compound & symmetry & method & result \\
\hline
titanium manganese aluminum carbide TiMn2AlC2 & P6_3/mmc & DFT-r2SCAN & enthalpy of formation -0.46 eV per atom \\
lithium beryllium nitride LiBeN & P2_1/c & DFT-PBE & bulk modulus B0 101 GPa \\